Ca2Ir2GeSi in P4mm by r²SCAN → V<sub>zz</sub>(Ir) 7.42 ×10²¹ V/m², EFG asymmetry parameter η at the Ir site 0.72, Ir NQCC (absolute value) 146 MHz, highest NQR transition frequency for Ir 79.2 MHz
V<sub>2</sub>IrGa in No. 71 by r²SCAN → V<sub>zz</sub>(Ir) 32.1 ×10²¹ V/m², EFG asymmetry parameter η at the Ir site 0.39